* KPbCeBr6 (space group P-31c): r2SCAN+U volume per atom 39.8 Å³/atom
* K2(HCO3)F·H2O (space group #11): r2SCAN shifted to the HSE06 gap long-wavelength refractive index 1.45, electronic contribution to the dielectric constant 2.11, n(589 nm) 1.46, static electronic birefringence 0.116, refractive-index anisotropy at 589 nm 0.120, Abbe's number 79